DFT results

Crystal & Space group & Case & Theory & Result \\
\hline
tetragonal Pt$_3$Ge & I4/mcm, no. 140 & - & GGA-PBEsol & volume 15.0 Å^3/atom \\
rhombohedral ordered Cd$_{0.6}$Zn$_{0.4}$Se$_{0.4}$Te$_{0.6}$ & R3m, no. 160 & under biaxial strain of +1.5% in the (0001) plane & r²SCAN & computed E$_{gap}$ 0.85 eV \\
trigonal BaLuO$_6$I & P312, no. 149 & under biaxial strain of +3% in the (0001) plane & MACE-MPA-0 (machine-learned potential) & volume 17.8 Å^3/atom \\
orthorhombic Al$_5$Sn & Cmmm, no. 65 & - & HSE & formation energy from the elements 0.13 eV/atom \\